Simulation summary

## Mo thermal ALD on Mo(110) with MoBr4 as the precursor and Zn(C2H5)2 as the co-reactant, doses: 10 Pa for 2 s then 100 Pa for 10 s, with 5 s purges
a mean-field microkinetic model on RPBE//rev-vdW-DF2 (worse than guessing on published processes) results
remark: this model missed its lab check; self-limited growth, with solid Mo2C favoured
net growth per cycle of molybdenum at a deposition temperature of 100 °C: 7.8 atoms/nm²